Computed values

Q: What does r2SCAN meta-GGA give for LaScRuO6 in P312?
A: The spin-wave stiffness coefficient is 394 meV Å² and the micromagnetic exchange stiffness is 2.6 pJ/m.

Task: estimate the r2SCAN meta-GGA result for BaO3Sc in Pm-3m.
Answer: spin-wave stiffness coefficient 1040 meV Å² and micromagnetic exchange stiffness 5.7 pJ/m